We ran PBE0@PBE on LaPb2BiO6 [R-3, no. 148] and found that its theoretical smallest direct gap is 3.625 eV. When orthorhombic CaZrO3 (under an applied pressure of 4 GPa) is calculated with vdW-DF-C09, the theoretical smallest direct gap is 4.009 eV. When Mg6NAsBi2 [Fm-3m] is calculated with hybrid DFT (HSE06), the theoretical smallest direct gap is 0.772 eV. When C24H28N2O4 [C2/c, no. 15] (under an applied pressure of 1 GPa) is calculated with vdW-DF-cx, the theoretical smallest direct gap is 1.590 eV.